Calculated properties

- (11-20) SbTe2 surface (P-3m1, no. 164): r2SCAN+D4 (remark: perhaps lowered by a distortion) γ_surf 0.24 J/m^2
- (001) Li3Ta8Ir8Al3Sn5 surface (Pmm2, no. 25): GGA-PBEsol (remark: may be polar) γ_surf 2.46 J/m^2
- (110) Hf3Cu2Ag surface (Fd-3m, no. 227): r²SCAN γ_surf 1.77 J/m^2
- La3Mg3Ni2Zn (P-62m), (30-31) surface, no spin: GGA-PBEsol γ_surf 1.01 J/m^2
- magnesium metavanadate (MgV2O6) (C2/m, no. 12), (10-1)-oriented surface: r²SCAN γ_surf 0.59 J/m^2
- (110) Ba2Bi surface (I4/mmm, no. 139): r2SCAN+rVV10 (remark: perhaps lowered by a distortion) γ_surf 0.45 J/m^2
- P4O6 (P21/m), (012) surface: r2SCAN+rVV10 (remark: perhaps lowered by a distortion) γ_surf 0.08 J/m^2
- (121) HfZr2P surface (P4_2/n, no. 86): r²SCAN γ_surf 1.98 J/m^2